{"formula": "barium calcium copper silicide BaCaCu4Si4", "sg": "#65", "xc": "SCAN", "density of states within about 0.2 eV of the Fermi level [states/eV per atom]": 0.359}
{"formula": "Al4PSb3", "sg": "#121", "xc": "LDA", "lowest optical phonon at the zone centre (negative if imaginary) [cm⁻¹]": 75.31}
{"formula": "mercury telluride HgTe", "sg": "#136", "case": "(001) in-plane biaxial strain of +1%", "xc": "HSE06", "energy relative to the unstrained cell [meV/atom]": 1.214, "mean in-plane stress, positive in tension [GPa]": 0.520}
{"formula": "Li2PbF6", "sg": "P-31m", "xc": "SevenNet-0 (machine-learned potential)", "volume [Å³ per atom]": 12.1}
{"formula": "Bi3Rb3Te2SSe3", "sg": "#8", "xc": "r²SCAN+rVV10", "mean electron mass [electron masses]": 0.20}
{"formula": "Au2Cs6IBr3", "sg": "#5", "xc": "r²SCAN", "mean electron mass [electron masses]": 0.66}
{"formula": "aluminum niobium oxide AlNbO4", "sg": "#30", "xc": "r²SCAN", "remark": "without LO-TO splitting", "top optical phonon [cm⁻¹]": 883}
{"formula": "intermetallic AgNiIn2Bi2", "sg": "#22", "xc": "PET-OMat-S (machine-learned potential)", "remark": "without LO-TO splitting", "top optical phonon [cm⁻¹]": 141}
{"formula": "CsRb2I3", "sg": "P-3m1", "xc": "GGA-PBEsol", "mean electron mass [electron masses]": 0.33}
{"formula": "Hg3CdSe3Te", "sg": "#8", "xc": "PET-OMAD-S (machine-learned potential)", "elastic Debye temperature [K]": 141.0}
{"formula": "intermetallic Ag3Al", "sg": "#139", "xc": "PET-OMAD-S (machine-learned potential)", "energy of formation [eV per atom]": -0.09}
{"formula": "Sc3RhIn2", "sg": "P4/mmm", "xc": "HISS", "remark": "without LO-TO splitting", "top optical phonon [cm⁻¹]": 278}